| Compound | Space group | Case | Method | Surface energy per unit area [J/m^2] |
|---|---|---|---|---|
| orthorhombic Ba5Al6O14 | #36 | (101) face | DFT-r2SCAN | 0.93 |